DFT results

We ran r2SCAN on r2SCAN+rVV10 geometries on hafnium substituted on the zirconium site at the 180° domain wall on (100) in ferroelectric Pca2_1 ZrO2 (with the tetragonal pattern kept and the polar layers in register, charge 0, defect at (0, 0, 0) of the non-polar parent's cell, one defect per 51 Å² of wall) (remark: not checked against measurements) and found that its magnitude of the defect energy difference between the two domains is 0.000 eV. We ran r2SCAN+rVV10 on nitrogen substituted on the oxygen site at the 180° domain wall on (010) in ferroelectric Pca2_1 HfO2 (with the tetragonal pattern kept and the polar layers in register, at -1% biaxial strain across the polar axis, charge -1, defect at (0.25, 0.75, 0.25) of the non-polar parent's cell, 3-fold O site, one defect per 53 Å² of wall) (remark: not checked against measurements; uncorrected for its images' field, which can attract the wall) and found that its magnitude of the defect energy difference between the two domains is 0.001 eV. When (Y_Hf, V_O) defect pair at the 180° domain wall parallel to (010) in the polar orthorhombic Pca2₁ phase of Hf0.5Zr0.5O2 (with the tetragonal pattern kept and the polar layers in register, cations ordered in planes that alternate along c, charge +1, defect at (0, 0, 0) and (-0.25, -0.25, -0.25) of the non-polar parent's cell, 3-fold O site, one defect per 53 Å² of wall) is calculated with r2SCAN+rVV10 (remark: not checked against measurements; uncorrected for its images' field, which can attract the wall; the defect changes its form as the wall passes), the magnitude of the defect energy difference between the two domains is 0.082 eV. We ran PBEsol on r2SCAN+rVV10 geometries on (Y_Zr, V_O) defect pair at the 180° domain wall parallel to (010) in the polar orthorhombic Pca2₁ phase of ZrO2 (with the tetragonal pattern kept and the polar layers in register, charge +1, defect at (0, 0, 0) and (0.25, -0.25, 0.25) of the non-polar parent's cell, 3-fold O site, one defect per 54 Å² of wall) (remark: not checked against measurements; the defect's form is only metastable; uncorrected for its images' field, which can attract the wall) and found that its magnitude of the defect energy difference between the two domains is 0.048 eV. We ran r2SCAN+rVV10 on Al in place of Hf paired with a vacancy of O at the 180° domain wall on (100) in polar orthorhombic (Pca21) Hf0.5Zr0.5O2 (with the tetragonal pattern kept and the polar layers in register, cations ordered in planes that alternate along c, charge +1, defect at (0, 0, 0) and (0.25, -0.25, -0.25) of the non-polar parent's cell, 3-fold O site, one defect per 51 Å² of wall) (remark: not checked against measurements; uncorrected for its images' field, which can attract the wall) and found that its magnitude of the defect energy difference between the two domains is 0.435 eV. We ran r2SCAN+rVV10 on (Y_Hf, V_O) defect pair at the 180° domain wall parallel to (100) in the polar orthorhombic Pca2₁ phase of HfO2 (with the tetragonal pattern reversed and the polar layers in register, charge +1, defect at (0, 0, 0) and (-0.25, -0.25, 0.25) of the non-polar parent's cell, 3-fold O site, one defect per 51 Å² of wall) (remark: not checked against measurements; uncorrected for its images' field, which can attract the wall) and found that its magnitude of the defect energy difference between the two domains is 0.001 eV. When polar orthorhombic Pca2₁ Hf0.5Zr0.5O2 with a proton bound to O at the 180° domain wall on (010) (with the tetragonal pattern kept and the polar layers in register, cations ordered in planes that alternate along c, charge +1, defect at (0.25, 0.75, 0.25) of the non-polar parent's cell, 3-fold O site, one defect per 53 Å² of wall) is calculated with PBEsol on r2SCAN+rVV10 geometries (remark: not checked against measurements; the proton changes its anion as the wall passes; uncorrected for its images' field, which can attract the wall), the magnitude of the defect energy difference between the two domains is 0.019 eV. We ran r2SCAN+rVV10 on Sc in place of Zr at the 180° domain wall on (010) in polar orthorhombic (Pca21) ZrO2 (with the tetragonal pattern kept and the polar layers in register, charge -1, defect at (0, 0, 0) of the non-polar parent's cell, one defect per 54 Å² of wall) (remark: not checked against measurements; uncorrected for its images' field, which can attract the wall) and found that its magnitude of the defect energy difference between the two domains is 0.000 eV.